r²SCAN+SOC predicts that a neutral nitrogen self-interstitial in Nb$_2$Ti$_5$HfN$_8$ (space group #139) (32-atom host supercell, chemical potentials taken from the elemental phases) has an energy of formation of 3.47 eV.
HSE06 predicts that a neutral aluminum vacancy (site 1 of 6) in Al$_6$NiRu$_3$ (space group #38) (30-atom host supercell, chemical potentials taken from the elemental phases) (remark: doubtful: it includes the strain energy of another functional's geometry) has an energy of formation of 3.67 eV.
r²SCAN predicts that a neutral Zn vacancy in V4ZnC2S (space group P-6m2) (32-atom cell, from the pure elements) has an energy of formation of 2.19 eV.
PET-OMat-S (machine-learned potential) predicts that a neutral lanthanum vacancy in Zn$_2$Ag$_3$La (space group #191) (36-atom host supercell, chemical potentials taken from the elemental phases) has an energy of formation of 2.17 eV.
rVV10 predicts that a neutral palladium vacancy (10-fold site) in Sn$_7$Pd$_5$ (space group #107) (tin-rich, 36 atoms/cell) (remark: doubtful: it includes the strain energy of another functional's geometry) has an energy of formation of -0.08 eV.
PBEsol predicts that the neutral nitrogen interstitial in Ir$_4$La$_3$P$_4$ (space group #71) (33-atom host supercell, chemical potentials taken from the elemental phases) has an energy of formation of 0.49 eV.
BLYP gives a neutral vanadium vacancy in VTi$_3$C$_2$N$_2$ (space group #123) (32-atom host supercell, chemical potentials taken from the elemental phases) (remark: doubtful: it includes the strain energy of another functional's geometry) an energy of formation of 3.81 eV.
HSE06+D3(BJ) predicts that a neutral sulfur-on-arsenic antisite defect (next to 3 Se) in As$_2$SSe$_2$ (space group #2) (50-atom host supercell, chemical potentials taken from the elemental phases) (remark: doubtful: it includes the strain energy of another functional's geometry) has an energy of formation of 0.81 eV.
mBEEF predicts that a neutral aluminum vacancy in AlPt$_5$ (space group #123) (aluminum-rich, 54 atoms/cell) (remark: doubtful: it includes the strain energy of another functional's geometry) has an energy of formation of 3.15 eV.
PET-OMAD-S (machine-learned potential) gives a neutral sulfur vacancy (site 2 of 4) in HgCdSSe (space group #8) (32-atom host supercell, chemical potentials taken from the elemental phases) an energy of formation of 1.58 eV.
r²SCAN gives a neutral indium vacancy (next to 2 As and 2 Sb) in Ga$_3$In$_2$AsSb$_4$ (space group #44) (30-atom host supercell, chemical potentials taken from the elemental phases) an energy of formation of 2.82 eV.
MACE-MPA-0 (machine-learned potential) gives a neutral magnesium vacancy (next to 8 Mg and 4 Pt) in Pt$_2$Mg$_5$ (space group #2) (platinum-rich, 28 atoms/cell) an energy of formation of 0.53 eV.
r²SCAN+SOC predicts that a neutral palladium-on-bismuth antisite defect in BiPd$_6$Zr (space group #123) (32-atom host supercell, chemical potentials taken from the elemental phases) has an energy of formation of 0.00 eV.
MACE-MPA-0 (machine-learned potential) predicts that a neutral germanium vacancy (site 10 of 12) in ordered Sn$_{0.125}$Ge$_{0.75}$Si$_{0.125}$ (space group #8) (48-atom host supercell, chemical potentials taken from the elemental phases) has an energy of formation of 0.46 eV.
r²SCAN gives a neutral Pd-on-Ge antisite in Pd4Ge (space group Cmmm) (30-atom cell, Ge-rich) an energy of formation of 3.44 eV.
r²SCAN+rVV10 predicts that a neutral molybdenum vacancy (site 1 of 3) in Mo$_3$TaS$_7$Te (space group #156) (36-atom host supercell, chemical potentials taken from the elemental phases) has an energy of formation of 4.11 eV.
PBEsol gives a neutral Si vacancy (5-fold site) in EuRhSi3 (space group I4mm) (25-atom cell, from the pure elements) an energy of formation of 2.24 eV.
vdW-DF3-opt2 gives a neutral Sc vacancy (next to 2 O, 1 P and 3 S) in Sc6P2S3O (space group P-1) (36-atom cell, from the pure elements) (remark: doubtful: it includes the strain energy of another functional's geometry) an energy of formation of 1.43 eV.
r²SCAN gives a neutral hafnium vacancy in ordered Hf$_{0.5}$Zr$_{0.5}$Au (space group #99) (32-atom host supercell, chemical potentials taken from the elemental phases) an energy of formation of 3.28 eV.
HSE06 predicts that a neutral cadmium-on-zinc antisite defect (site 3 of 5) in Zn$_5$CdMg$_2$O$_8$ (space group #156) (64-atom host supercell, chemical potentials taken from the elemental phases) (remark: doubtful: it includes the strain energy of another functional's geometry) has an energy of formation of 1.31 eV.
SevenNet-l3i5 (machine-learned potential) gives a neutral zirconium vacancy (next to 3 Si and 4 Zn) in ZnZr$_2$Si (space group #38) (28-atom host supercell, chemical potentials taken from the elemental phases) an energy of formation of 2.78 eV.
r²SCAN+D3(BJ) predicts that a neutral Y vacancy (next to 1 Cu and 6 Pd) in Y4Pd3Cu (space group Pmm2) (32-atom cell, from the pure elements) has an energy of formation of 3.42 eV.
PET-OMAD-S (machine-learned potential) predicts that a neutral As vacancy in CaPtAs (space group P-6m2) (24-atom cell, from the pure elements) has an energy of formation of 2.62 eV.
LDA gives a neutral copper-on-gold antisite defect (10-fold site) in Cu$_2$Au$_{10}$Ca (space group #2) (26-atom host supercell, chemical potentials taken from the elemental phases) (remark: doubtful: it includes the strain energy of another functional's geometry) an energy of formation of 0.11 eV.
HSE06 gives a neutral palladium-on-vanadium antisite defect in Au$_2$Pd$_5$V (space group #139) (32-atom host supercell, chemical potentials taken from the elemental phases) (remark: doubtful: it includes the strain energy of another functional's geometry) an energy of formation of 0.84 eV.
PBEsol predicts that a neutral phosphorus vacancy in CaCsP (space group #129) (48-atom host supercell, chemical potentials taken from the elemental phases) has an energy of formation of 3.68 eV.
SevenNet-l3i5+D3(BJ) (machine-learned potential) gives a neutral Cd vacancy (4-fold site) in Cd2Sn3ZnO6 (space group Cm) (24-atom cell, from the pure elements) an energy of formation of 1.46 eV.
LDA predicts that a neutral Si vacancy (next to 2 C) in Si3C (space group Cmcm) (32-atom cell, C-rich) (remark: doubtful: it includes the strain energy of another functional's geometry) has an energy of formation of 3.82 eV.
MACE-MPA-0 (machine-learned potential) predicts that a neutral aluminum vacancy (6-fold site) in Al$_5$NiLa$_3$ (space group #157) (27-atom host supercell, chemical potentials taken from the elemental phases) has an energy of formation of 1.87 eV.
r²SCAN+D3(BJ) predicts that a neutral tungsten vacancy (next to 5 S and 1 Se) in V$_2$W$_2$S$_7$Se (space group #8) (24-atom host supercell, chemical potentials taken from the elemental phases) has an energy of formation of 5.83 eV.
HSE06 predicts that a neutral phosphorus-on-aluminum antisite defect in Al$_2$Ga$_3$P$_3$Sb$_2$ (space group #8) (30-atom host supercell, chemical potentials taken from the elemental phases) (remark: doubtful: it includes the strain energy of another functional's geometry) has an energy of formation of 3.09 eV.
r²SCAN gives a neutral niobium vacancy (next to 10 Nb and 4 Ti) in Mo$_3$Nb$_2$Ti (space group #35) (24-atom host supercell, chemical potentials taken from the elemental phases) an energy of formation of 2.79 eV.